Formula, Space group, System, Method, Remark, Result
Fr2PoCl4Br2, I4/mmm, -, DFT (r2SCAN), -, hole mass (harmonic mean over directions) 1.889 m_e
InGa4AsSb4, Cm, -, HISS, doubtful, calculated widest gap near the Fermi level 0.851 eV
Ca3LaTi4O12, Pm, "N substituting for O (site 4 of 8), 1 in 24", N12, -, density of states within about 0.4 eV of the Fermi level 0.179 states/eV per atom
FeTa2S6, C2/m, -, rVV10, -, net moment 0.22 μB per atom
InAl4P4Sb, Imm2, -, r2SCAN+D3(BJ), -, hole mass (harmonic mean over directions) 0.337 m_e
Mg2SnSiAs4, I-4, -, hybrid DFT (HSE06), -, mean electron mass 0.13 electron masses
Hf3ZrFe4(1 1 0) surface, P4/mmm, 4.4 Å film, PBEsol+DMFT, -, largest lasting moment of a d shell in the paramagnet 0.837 μB; largest instantaneous moment of a d shell 1.928 μB; mass enhancement of the quasiparticles 1.791
CsNdS2(11-20) surface, R-3m, 4.2 Å film, HLE17, -, ionization potential 5.71 eV
CaZnSi, P6_3/mmc, -, DFT (r2SCAN), -, lattice constant a 4.195 Å; lattice constant c 8.284 Å
IrRh4In5, P4/mmm, -, DFT (PBEsol), -, lowest optical phonon at the zone centre (negative if imaginary) 50.21 cm⁻¹
CrSb3Se6S2, C2/m, -, rev-vdW-DF2, -, volume 24.7 Å³ per atom
Nb3TeCl7, P-3m1, "2D sheet, 1 layer", DFT (LDA), -, calculated smallest direct gap 0.745 eV